Relaxed structures from a DFT study of Nb on Si's site at the Lomer edge dislocation in Si (Fd-3m)

They can include metastable forms and reference structures, such as a clean host or a free molecule. Learned potentials proposed many of the starting structures, and made any amorphous part.

The defect in the dipole's cell (NbSi559, net moment 1 μB), relaxed in r2SCAN:
560
Lattice="19.118 -19.3038 -1.9265 19.1181 19.3038 1.9234 0 0 15.3992" pbc="T T T"
Si 19.193 -17.245 -0.002
Si 21.211 -15.864 -0.002
Si 17.382 -15.84 -0.003
Si 15.885 -11.678 -0.003
Si 19.622 -11.737 -0.003
Si 23.466 -11.732 -0.003
Si 12.107 -11.568 -0.01
Si 25.448 -10.37 -0.002
Si 14.034 -10.3 -0.006
Si 17.777 -10.316 -0.003
Si 21.548 -10.344 -0.003
Si 8.275 -6.473 -0.003
Si 12.11 -6.481 -0.004
Si 15.829 -6.306 -0.002
Si 19.54 -6.184 -0.002
Si 23.405 -6.163 -0.002
Si 27.361 -6.039 -0.001
Si 31.284 -6.042 0
Si 10.195 -5.239 -0.002
Si 6.495 -5.02 -0.002
Si 13.895 -5.029 -0.002
Si 17.584 -4.81 -0.003
Si 21.409 -4.795 -0.003
Si 25.301 -4.74 -0.001
Si 33.34 -4.736 -0.001
Si 29.327 -4.584 0.002
Si 9.01 -1.24 -0.001
Si 11.395 -1.242 -0.001
Si 5.412 -0.762 0
Si 14.997 -0.761 -0.002
Si 1.538 -0.705 -0.001
Si 18.891 -0.683 -0.017
Si 35.899 -0.662 -0.004
Si 22.78 -0.613 -0.023
Si 26.762 -0.616 0.041
Si 31.954 -0.543 -0.003
Si 18.848 -18.589 1.923
Si 17.573 -14.482 1.922
Si 21.391 -14.493 1.923
Si 19.527 -13.104 1.923
Si 23.393 -13.134 1.923
Si 15.821 -12.988 1.924
Si 10.174 -9.043 1.907
Si 14.042 -9.014 1.92
Si 17.782 -8.978 1.922
Si 21.551 -8.952 1.922
Si 25.45 -8.935 1.923
Si 29.316 -8.93 1.923
Si 12.107 -7.768 1.915
Si 8.264 -7.748 1.923
Si 15.888 -7.623 1.921
Si 19.629 -7.555 1.921
Si 23.471 -7.567 1.922
Si 27.38 -7.487 1.923
Si 10.201 -3.992 1.923
Si 6.589 -3.719 1.923
Si 13.81 -3.727 1.924
Si 17.409 -3.444 1.916
Si 21.25 -3.401 1.906
Si 25.195 -3.342 1.924
Si 33.467 -3.338 1.923
Si 29.345 -3.138 1.939
Si 8.512 -2.476 1.923
Si 11.89 -2.477 1.923
Si 4.991 -2.096 1.925
Si 15.409 -2.1 1.922
Si 19.224 -2.031 1.914
Si 23.104 -1.982 1.917
Si 35.571 -2.016 1.922
Si 31.574 -1.894 1.925
Si 7.939 1.896 1.924
Si 12.455 1.895 1.924
Si 3.936 2.024 1.924
Si 16.459 2.025 1.923
Si 20.323 2.071 1.929
Si 24.107 2.07 1.929
Si 34.513 2.103 1.921
Si 27.612 2.466 1.913
Si 30.994 2.481 1.921
Si 10.195 3.11 1.924
Si 6.042 3.344 1.924
Si 14.349 3.344 1.924
Si 18.296 3.445 1.924
Si 22.128 3.474 1.912
Si 25.686 3.711 1.904
Si 32.916 3.726 1.922
Si 29.297 3.986 1.916
Si 8.257 7.483 1.924
Si 12.131 7.483 1.925
Si 16.036 7.576 1.927
Si 19.857 7.603 1.948
Si 23.618 7.628 1.922
Si 27.336 7.683 1.881
Si 10.194 8.925 1.925
Si 14.056 8.935 1.925
Si 17.938 8.984 1.936
Si 21.725 8.99 1.923
Si 25.458 9.011 1.922
Si 29.272 8.967 1.901
Si 23.684 12.997 1.922
Si 16.113 13.143 1.926
Si 19.978 13.115 1.924
Si 18.115 14.503 1.924
Si 21.932 14.491 1.923
Si 27.121 -1.938 1.958
Si 19.196 -17.245 3.848
Si 21.213 -15.864 3.848
Si 17.386 -15.838 3.848
Si 15.892 -11.674 3.85
Si 19.625 -11.736 3.848
Si 23.467 -11.731 3.848
Si 12.119 -11.56 3.849
Si 25.449 -10.37 3.848
Si 14.043 -10.293 3.849
Si 21.549 -10.342 3.848
Si 8.279 -6.473 3.848
Si 12.104 -6.495 3.848
Si 15.83 -6.306 3.845
Si 19.542 -6.178 3.84
Si 23.402 -6.165 3.847
Si 27.358 -6.04 3.848
Si 10.198 -5.238 3.848
Si 6.497 -5.022 3.848
Si 13.89 -5.037 3.847
Si 17.584 -4.806 3.843
Si 21.412 -4.787 3.837
Si 25.296 -4.743 3.849
Si 33.337 -4.733 3.848
Si 9.008 -1.243 3.848
Si 11.39 -1.245 3.849
Si 5.412 -0.763 3.849
Si 14.983 -0.766 3.848
Si 1.54 -0.705 3.849
Si 18.86 -0.702 3.847
Si 35.902 -0.662 3.847
Si 31.96 -0.541 3.848
Si 7.548 0.545 3.849
Si 12.848 0.544 3.849
Si 3.604 0.67 3.849
Si 16.791 0.669 3.848
Si 20.669 0.718 3.849
Si 34.094 0.77 3.847
Si 28.121 1.247 3.845
Si 30.502 1.248 3.847
Si 10.196 4.571 3.849
Si 6.168 4.742 3.849
Si 14.222 4.741 3.849
Si 18.116 4.813 3.85
Si 21.932 4.823 3.845
Si 25.599 5.009 3.838
Si 33.011 5.027 3.847
Si 29.303 5.232 3.843
Si 8.232 6.034 3.849
Si 12.158 6.034 3.849
Si 16.113 6.17 3.849
Si 19.977 6.204 3.848
Si 23.684 6.315 3.846
Si 27.378 6.461 3.841
Si 31.223 6.47 3.845
Si 21.728 10.325 3.848
Si 25.461 10.294 3.847
Si 19.882 11.747 3.849
Si 23.618 11.684 3.847
Si 22.121 15.848 3.848
Si 18.294 15.874 3.848
Si 20.311 17.255 3.848
Si 17.783 -10.31 3.85
Si 31.287 -6.047 3.853
Si 29.33 -4.592 3.857
Si 22.734 -0.659 3.856
Si 26.682 -0.554 3.852
Si 24.542 0.764 3.862
Si 14.061 10.369 3.851
Si 17.95 10.365 3.858
Si 16.033 11.746 3.854
Si 12.136 11.816 3.851
Si 18.848 -18.589 5.773
Si 17.574 -14.482 5.773
Si 21.391 -14.493 5.773
Si 19.527 -13.104 5.773
Si 23.393 -13.134 5.772
Si 15.821 -12.988 5.774
Si 10.175 -9.042 5.79
Si 14.046 -9.01 5.777
Si 17.788 -8.969 5.774
Si 21.551 -8.95 5.773
Si 25.45 -8.935 5.773
Si 29.316 -8.931 5.772
Si 12.109 -7.766 5.781
Si 8.265 -7.746 5.774
Si 15.892 -7.616 5.775
Si 23.471 -7.567 5.773
Si 19.636 -7.542 5.774
Si 27.379 -7.487 5.772
Si 10.198 -3.993 5.774
Si 6.588 -3.72 5.774
Si 13.805 -3.73 5.771
Si 17.396 -3.455 5.773
Si 21.223 -3.433 5.773
Si 25.175 -3.345 5.773
Si 33.465 -3.337 5.773
Si 29.325 -3.119 5.772
Si 8.51 -2.477 5.773
Si 11.887 -2.479 5.774
Si 4.99 -2.097 5.774
Si 15.403 -2.103 5.772
Si 19.206 -2.048 5.773
Si 23.068 -2.029 5.774
Si 35.57 -2.016 5.772
Si 27.071 -1.901 5.773
Si 31.57 -1.892 5.773
Si 7.94 1.896 5.774
Si 12.454 1.894 5.774
Si 3.937 2.024 5.774
Si 16.457 2.022 5.773
Si 20.315 2.063 5.773
Si 24.107 2.101 5.773
Si 34.517 2.104 5.771
Si 27.619 2.474 5.772
Si 30.998 2.48 5.772
Si 10.195 3.11 5.774
Si 6.043 3.344 5.774
Si 14.348 3.342 5.774
Si 18.295 3.441 5.774
Si 22.122 3.469 5.773
Si 25.699 3.721 5.772
Si 32.919 3.726 5.772
Si 29.306 3.991 5.772
Si 8.258 7.482 5.774
Si 12.134 7.481 5.774
Si 16.042 7.571 5.774
Si 19.881 7.569 5.773
Si 23.615 7.624 5.772
Si 27.37 7.733 5.772
Si 10.196 8.923 5.774
Si 14.061 8.932 5.773
Si 17.956 8.963 5.774
Si 21.727 8.989 5.773
Si 25.457 9.011 5.772
Si 29.3 9.001 5.772
Si 23.686 12.997 5.772
Si 16.109 13.15 5.774
Si 19.98 13.115 5.773
Si 18.115 14.503 5.773
Si 21.933 14.491 5.773
Si 19.193 -17.246 7.698
Si 21.212 -15.864 7.698
Si 17.383 -15.84 7.698
Si 15.887 -11.675 7.699
Si 19.622 -11.736 7.698
Si 23.465 -11.731 7.697
Si 12.108 -11.567 7.706
Si 25.447 -10.37 7.698
Si 14.035 -10.298 7.701
Si 17.779 -10.311 7.697
Si 21.547 -10.343 7.698
Si 8.275 -6.473 7.701
Si 12.111 -6.481 7.701
Si 15.832 -6.302 7.702
Si 19.543 -6.176 7.707
Si 23.403 -6.164 7.698
Si 27.359 -6.04 7.697
Si 31.287 -6.047 7.692
Si 10.196 -5.238 7.7
Si 6.495 -5.021 7.699
Si 13.896 -5.027 7.7
Si 17.587 -4.804 7.704
Si 21.414 -4.786 7.709
Si 25.297 -4.742 7.697
Si 33.34 -4.737 7.696
Si 29.331 -4.591 7.688
Si 9.008 -1.242 7.698
Si 11.39 -1.244 7.699
Si 5.412 -0.763 7.699
Si 14.983 -0.766 7.698
Si 1.54 -0.705 7.699
Si 18.86 -0.702 7.7
Si 22.734 -0.658 7.691
Si 35.902 -0.662 7.696
Si 26.682 -0.554 7.694
Si 31.96 -0.541 7.696
Si 7.548 0.545 7.699
Si 12.848 0.545 7.699
Si 3.604 0.67 7.699
Si 16.791 0.669 7.699
Si 20.668 0.718 7.697
Si 24.543 0.764 7.684
Si 34.094 0.77 7.696
Si 28.121 1.246 7.699
Si 30.502 1.248 7.698
Si 10.196 4.571 7.699
Si 6.168 4.742 7.699
Si 14.222 4.74 7.699
Si 18.116 4.813 7.697
Si 21.932 4.823 7.701
Si 25.599 5.01 7.706
Si 33.011 5.027 7.697
Si 29.302 5.232 7.701
Si 8.232 6.034 7.699
Si 12.158 6.034 7.699
Si 16.112 6.17 7.699
Si 19.977 6.204 7.698
Si 23.684 6.315 7.699
Si 27.378 6.462 7.704
Si 31.222 6.469 7.699
Si 21.728 10.326 7.697
Si 25.462 10.295 7.697
Si 14.065 10.365 7.698
Si 17.95 10.365 7.689
Si 16.034 11.745 7.694
Si 19.882 11.747 7.697
Si 23.618 11.684 7.698
Si 12.14 11.808 7.699
Si 22.121 15.848 7.698
Si 18.293 15.874 7.698
Si 20.311 17.255 7.698
Si 18.844 -18.59 9.623
Si 17.565 -14.483 9.623
Si 21.387 -14.493 9.623
Si 19.521 -13.105 9.623
Si 23.39 -13.135 9.622
Si 15.811 -12.989 9.623
Si 10.179 -9.032 9.628
Si 14.044 -9.01 9.624
Si 17.783 -8.977 9.624
Si 21.551 -8.952 9.623
Si 25.45 -8.934 9.622
Si 29.316 -8.93 9.622
Si 12.112 -7.76 9.625
Si 8.259 -7.749 9.625
Si 15.89 -7.621 9.624
Si 19.63 -7.555 9.625
Si 23.472 -7.567 9.623
Si 27.38 -7.487 9.622
Si 10.2 -3.991 9.624
Si 6.588 -3.718 9.624
Si 13.812 -3.722 9.625
Si 17.409 -3.442 9.63
Si 21.25 -3.4 9.64
Si 25.195 -3.341 9.621
Si 33.468 -3.34 9.621
Si 29.345 -3.138 9.607
Si 8.512 -2.475 9.624
Si 11.89 -2.476 9.624
Si 4.99 -2.096 9.624
Si 15.411 -2.097 9.625
Si 19.224 -2.03 9.634
Si 23.104 -1.981 9.631
Si 35.571 -2.016 9.621
Si 27.121 -1.937 9.589
Si 31.574 -1.895 9.619
Si 7.939 1.896 9.624
Si 12.456 1.895 9.624
Si 3.936 2.024 9.624
Si 16.459 2.025 9.624
Si 20.323 2.071 9.618
Si 24.107 2.071 9.617
Si 34.513 2.103 9.622
Si 27.611 2.466 9.63
Si 30.994 2.481 9.624
Si 10.195 3.11 9.624
Si 6.042 3.344 9.624
Si 14.349 3.344 9.625
Si 18.296 3.444 9.623
Si 22.128 3.474 9.634
Si 25.686 3.712 9.64
Si 32.916 3.726 9.622
Si 29.297 3.986 9.628
Si 8.256 7.482 9.624
Si 12.131 7.482 9.623
Si 16.037 7.574 9.622
Si 19.857 7.604 9.598
Si 23.619 7.629 9.622
Si 10.194 8.924 9.623
Si 14.058 8.933 9.624
Si 17.939 8.984 9.611
Si 21.726 8.99 9.622
Si 25.459 9.012 9.622
Si 29.273 8.968 9.642
Si 23.684 12.997 9.623
Si 16.113 13.143 9.622
Si 19.979 13.115 9.622
Si 18.115 14.503 9.623
Si 21.932 14.491 9.623
Si 27.337 7.684 9.663
Si 19.182 -17.244 11.547
Si 21.204 -15.865 11.547
Si 17.366 -15.84 11.547
Si 15.887 -11.677 11.548
Si 19.622 -11.737 11.548
Si 23.466 -11.732 11.547
Si 12.112 -11.562 11.548
Si 25.448 -10.369 11.547
Si 14.038 -10.297 11.548
Si 17.778 -10.315 11.548
Si 21.548 -10.344 11.547
Si 8.274 -6.472 11.549
Si 12.11 -6.48 11.548
Si 15.829 -6.305 11.548
Si 19.54 -6.183 11.548
Si 23.405 -6.162 11.547
Si 27.361 -6.039 11.546
Si 31.284 -6.042 11.546
Si 10.195 -5.238 11.549
Si 6.494 -5.02 11.549
Si 13.896 -5.028 11.549
Si 17.585 -4.81 11.549
Si 21.409 -4.795 11.549
Si 25.301 -4.74 11.546
Si 33.34 -4.737 11.547
Si 29.328 -4.584 11.544
Si 9.01 -1.24 11.548
Si 11.394 -1.241 11.549
Si 5.411 -0.762 11.549
Si 1.538 -0.705 11.55
Si 35.899 -0.662 11.547
Si 26.758 -0.614 11.506
Si 31.954 -0.544 11.547
Si 7.547 0.546 11.549
Si 12.855 0.547 11.55
Si 3.603 0.67 11.549
Si 24.73 0.752 11.513
Si 34.087 0.767 11.546
Si 30.5 1.249 11.549
Si 10.193 4.572 11.549
Si 6.166 4.742 11.549
Si 14.216 4.744 11.548
Si 18.106 4.826 11.54
Si 21.867 4.916 11.493
Si 32.998 5.028 11.547
Si 8.229 6.035 11.549
Si 12.153 6.036 11.548
Si 19.928 6.261 11.519
Si 23.688 6.31 11.541
Si 21.724 10.326 11.547
Si 14.061 10.369 11.547
Si 17.952 10.361 11.546
Si 16.035 11.743 11.548
Si 19.88 11.748 11.547
Si 23.615 11.684 11.548
Si 12.136 11.816 11.547
Si 22.12 15.848 11.548
Si 18.294 15.873 11.548
Si 20.311 17.255 11.548
Si 14.997 -0.76 11.55
Si 18.89 -0.682 11.565
Si 22.779 -0.612 11.572
Si 16.807 0.68 11.553
Si 20.701 0.758 11.559
Si 28.125 1.236 11.559
Si 29.272 5.219 11.561
Si 16.102 6.175 11.55
Si 27.297 6.367 11.587
Si 31.198 6.458 11.554
Si 25.454 10.291 11.55
Si 25.511 4.866 11.656
Si 18.844 -18.59 13.473
Si 17.565 -14.484 13.471
Si 21.387 -14.494 13.472
Si 19.521 -13.106 13.472
Si 23.39 -13.135 13.472
Si 15.81 -12.991 13.472
Si 10.179 -9.032 13.468
Si 14.045 -9.01 13.472
Si 17.784 -8.977 13.473
Si 21.552 -8.951 13.472
Si 25.451 -8.934 13.472
Si 29.316 -8.929 13.472
Si 12.112 -7.761 13.471
Si 8.259 -7.749 13.472
Si 15.891 -7.621 13.473
Si 19.631 -7.554 13.472
Si 23.473 -7.566 13.472
Si 27.38 -7.486 13.472
Si 10.199 -3.991 13.473
Si 6.589 -3.718 13.473
Si 13.81 -3.723 13.473
Si 17.401 -3.451 13.473
Si 21.231 -3.422 13.473
Si 25.194 -3.343 13.472
Si 33.466 -3.34 13.472
Si 29.335 -3.13 13.472
Si 8.512 -2.474 13.473
Si 11.889 -2.477 13.473
Si 4.99 -2.096 13.474
Si 15.41 -2.099 13.473
Si 19.215 -2.045 13.473
Si 23.087 -2.015 13.474
Si 35.57 -2.017 13.472
Si 27.104 -1.918 13.472
Si 31.571 -1.896 13.472
Nb 23.385 1.507 13.477
Si 7.937 1.897 13.474
Si 12.459 1.897 13.474
Si 3.93 2.025 13.474
Si 16.473 2.036 13.474
Si 20.377 2.147 13.473
Si 34.487 2.106 13.471
Si 27.469 2.44 13.471
Si 30.945 2.497 13.471
Si 10.195 3.11 13.474
Si 6.039 3.344 13.473
Si 14.351 3.349 13.474
Si 25.288 3.3 13.471
Si 18.305 3.47 13.474
Si 22.089 3.725 13.47
Si 32.882 3.728 13.47
Si 29.191 3.95 13.471
Si 8.256 7.483 13.474
Si 12.131 7.483 13.474
Si 16.035 7.578 13.474
Si 19.865 7.59 13.473
Si 23.604 7.617 13.472
Si 27.351 7.701 13.472
Si 10.194 8.925 13.474
Si 14.055 8.937 13.473
Si 17.945 8.976 13.473
Si 21.723 8.991 13.472
Si 25.45 9.001 13.472
Si 29.283 8.981 13.471
Si 23.683 12.997 13.472
Si 16.112 13.143 13.473
Si 19.978 13.114 13.473
Si 18.114 14.503 13.473
Si 21.931 14.492 13.473
Si 25.511 4.865 15.287
Si 7.548 0.546 15.398
Si 12.855 0.546 15.398
Si 3.603 0.67 15.399
Si 16.807 0.679 15.394
Si 24.734 0.746 15.436
Si 20.702 0.759 15.387
Si 34.087 0.767 15.396
Si 28.126 1.237 15.384
Si 30.501 1.25 15.394
Si 10.193 4.572 15.398
Si 6.166 4.742 15.398
Si 14.216 4.744 15.4
Si 18.106 4.826 15.406
Si 21.867 4.913 15.45
Si 32.997 5.026 15.395
Si 29.272 5.218 15.381
Si 8.229 6.035 15.398
Si 12.153 6.036 15.399
Si 16.101 6.176 15.398
Si 19.929 6.26 15.427
Si 23.688 6.308 15.402
Si 27.297 6.367 15.356
Si 31.198 6.457 15.388
Si 21.723 10.326 15.397
Si 25.454 10.291 15.394
Si 14.06 10.37 15.399
Si 17.952 10.361 15.401
Si 16.035 11.743 15.399
Si 19.88 11.748 15.399
Si 23.615 11.684 15.397
Si 12.136 11.817 15.399
Si 22.12 15.848 15.398
Si 18.293 15.873 15.398
Si 20.31 17.254 15.398
